DFT results

formula & space group & method & product of resistivity and electron mean free path along the least favourable axis [×10⁻¹⁶ Ω m²] \\
\hline
Zr$_{4}$IrGa & P4/mcc, No. 124 & r²SCAN & 21.2 \\
Y$_{2}$RuGa$_{4}$Ge$_{2}$ & I4/mmm, No. 139 & r²SCAN & 27.1 \\
NiCu$_{2}$Zn & C2/m, No. 12 & r²SCAN & 10.5 \\
RbMg$_{4}$Tl$_{5}$ & P4/mmm, No. 123 & r²SCAN & 61.4 \\
Hf$_{2}$Pt$_{9}$Bi & P4/mmm, No. 123 & r²SCAN & 67.0 \\
Y$_{2}$AuZn$_{4}$Al$_{3}$ & P-4m2, No. 115 & r²SCAN & 15.7 \\
Y3Te4 & Pbam & r2SCAN+rVV10 & 94.7 \\
Y$_{2}$PtAs$_{2}$ & P6$_{3}$mc, No. 186 & r²SCAN & 70.8 \\